* vapor-phase elimination of atomic Cl from CuCl(C2H4) to give Cu(C2H4): PBE0-D3(BJ)//ωB97X-D3(BJ) (remark: not checked against measurements) dissociation energy at 0 K 5.08 eV
* gas-phase dissociation Mo(NtBu)Me2 → Mo(NtBu)Me + CH3: ωB97M-V//ωB97X-D3(BJ) (remark: not checked against measurements) dissociation energy at 0 K 2.66 eV
* the gas-phase dissociation InClBr → InCl + Br: B2GP-PLYP-D3(BJ)//ωB97X-D3(BJ) (remark: not checked against measurements) dissociation energy at 0 K 1.33 eV
* gas-phase dissociation Zr(NMe2)(OH) → Zr(OH) + NMe2: B2GP-PLYP-D3(BJ)//ωB97X-D3(BJ) (remark: not checked against measurements; a ground state's spin is unsure; spin-contaminated) dissociation energy at 0 K 3.82 eV
* gas-phase dissociation La(iPrCp) → La + iPrCp: r²SCAN-D4//ωB97X-D3(BJ) (remark: not checked against measurements; a ground state's spin is unsure; an atom's spin-orbit lowering may be too small) dissociation energy at 0 K 3.90 eV
* the gas-phase dissociation MgHEt → MgH + C2H5: B2GP-PLYP-D3(BJ)//ωB97X-D3(BJ) (remark: not checked against measurements) dissociation energy at 0 K 2.34 eV
* gas-phase dissociation GeH(OMe) → GeH + OCH3: CCSD(T)//ωB97X-D3(BJ) (remark: not checked against measurements) dissociation energy at 0 K 3.83 eV
* vapor-phase elimination of atomic I from PdI2 to give PdI: ωB97M-V//ωB97X-D3(BJ) (remark: not checked against measurements; unsure, as CCSD(T) disagrees; includes a large, rough spin-orbit shift) dissociation energy at 0 K 1.32 eV
* YO(OH)(g) dissociating to YO(g) and OH(g): CCSD(T)//ωB97X-D3(BJ) (remark: not checked against measurements) dissociation energy at 0 K 4.56 eV
* gas-phase dissociation AlCpCl → AlCp + Cl: PBE0-D3(BJ)//ωB97X-D3(BJ) (remark: not checked against measurements) dissociation energy at 0 K 2.88 eV
* gas-phase dissociation GaCl3(NCMe) → GaCl2(NCMe) + Cl, NCMe: acetonitrile: r²SCAN-D4//ωB97X-D3(BJ) (remark: not checked against measurements) dissociation energy at 0 K 4.37 eV
* the gas-phase dissociation B(tBu)Cl2 → BCl2 + tBu: PBE0-D3(BJ)//ωB97X-D3(BJ) (remark: not checked against measurements) dissociation energy at 0 K 3.90 eV
* vapor-phase elimination of atomic H from TeH(CF3) to give Te(CF3): B2GP-PLYP-D3(BJ)//ωB97X-D3(BJ) (remark: not checked against measurements) dissociation energy at 0 K 2.65 eV
* the gas-phase dissociation Ir(dmae) → Ir + dmae, dmae: 2-dimethylaminoethoxo: ωB97M-V//ωB97X-D3(BJ) (remark: not checked against measurements) dissociation energy at 0 K 3.34 eV
* gas-phase dissociation SnH2Et → SnHEt + H: B2GP-PLYP-D3(BJ)//ωB97X-D3(BJ) (remark: not checked against measurements) dissociation energy at 0 K 1.92 eV
* gas-phase dissociation SeMe(vinyl) → Se(vinyl) + CH3: ωB97M-V//ωB97X-D3(BJ) (remark: not checked against measurements) dissociation energy at 0 K 2.57 eV